titanium iron germanide Ti5Fe8Ge3 (space group Pm-3m) | r²SCAN | formation energy: -0.3 eV/atom
Cs(O2)2Cl (space group Cm) | HSE06 | calculated least direct gap: 2.80 eV | calculated band gap with spin-orbit coupling: 2.78 eV
calcium phosphide Ca5P3 (space group P6_3/mcm), (10-13) surface | r2SCAN+rVV10 | surface energy: 0.9 J/m2
iron ruthenium oxide Fe2RuO6 (space group P4_2/mnm) | r2SCAN+U | density: 5.47 g/cm³ | energy above competing phases: 33 meV/atom | states at Fermi level: 0.20 per eV per atom
SrLaFe2HO5 (space group P4/mmm) | r2SCAN+U | density: 5.92 g/cm³ | energy above competing phases: 101 meV/atom
samarium sulfide Sm3S4 (space group I-43d), (110) surface | r²SCAN | surface energy: 0.8 J/m2
SrLa2MnAl2O9 (space group I4/mmm) | HSE06 | largest atomic moment: 2.53 μB | magnetisation: 0.00 T | lead of parallel spins over the best other order: -25 meV per magnetic atom
copper ruthenium oxide CuRuO3 (space group P-1) | r²SCAN | volume: 10 Å³/atom
zirconium ruthenium oxide Zr2RuO6 (space group Pc) | r²SCAN | calculated band gap: 0.0 eV
CoNi8Si2 (space group Immm) | r²SCAN | density: 8.13 g/cm³ | energy above competing phases: 69 meV/atom | cohesive energy: 4.92 eV/atom | states at Fermi level: 0.73 per eV per atom
BaSnSb2S6 (space group P2_1/m) | r2SCAN+rVV10 | formation energy: -0.8 eV/atom
MnBi2 intermetallic (space group P-3m1) | r2SCAN+rVV10 | largest atomic moment: 3.81 μB | magnetisation: 0.00 T | size of the spin polarisation at Fermi level: 0.00 % | lead of parallel spins over the best other order: -122 meV per magnetic atom
MgCrN2 (space group R-3m) | r²SCAN | shear modulus: 149 GPa | Young's modulus: 362 GPa
InSn2Bi intermetallic (space group Pmmn), (011) surface | r2SCAN+rVV10 | surface energy: 0.6 J/m2
platinum gold iridium oxide Pt2Au2IrO5 (space group Pmn2_1) | r²SCAN | volume: 13 Å³/atom
zirconium tungsten nitride ZrWN2 (space group C2/m), (110) surface | r²SCAN | surface energy: 2.0 J/m2